Simulation summary

PET-OMat-S (machine-learned potential) run on Ba2SeH2 (space group P-3m1), neutral H vacancy, 30-atom cell, from the pure elements finished: defect formation enthalpy ΔH_f = 0.79 eV
LDA run on WTe2 (space group P-6m2), sheet, 3 layers finished: computed minimum direct energy gap = 1.020 eV
r2SCAN run on RhRuCaAs2 (space group I-4m2) finished: lattice constant a = 4.079 Å, c lattice constant = 11.19 Å, mass density = 7.029 g/cc, average nearest-neighbor distance = 2.590 Å, shortest interatomic distance d_min = 2.426 Å
LDA run on ordered Zr0.25Ti0.75N (space group I4/mmm) finished: computed bandgap = 0.00 eV
PBEsol+D3(BJ) run on SrTlO2Br (space group P21/m) (remark: doubtful) finished: m_h* (harmonic average over directions) = 3.718 m₀
r2SCAN run on HfTiZnGa (space group I-4m2), neutral Zn-on-Ti antisite, 32-atom cell, from the pure elements finished: defect formation enthalpy ΔH_f = 0.63 eV
PBEsol run on Pt3Cu (space group C2/m), neutral Pt vacancy (next to 12 Pt), 36-atom cell finished: electronic DOS in a window of about ±0.4 eV centered on the Fermi energy = 1.055 states/eV per atom
HSE06 run on Al2CuNi3 (space group Cmmm), neutral vacant Ni site (Va_Ni) (next to 6 Al, 2 Cu and 4 Ni), 36-site supercell, all Δμ = 0 relative to the elemental phases (remark: doubtful: it includes the strain energy of another functional's geometry) finished: defect formation enthalpy ΔH_f = 1.47 eV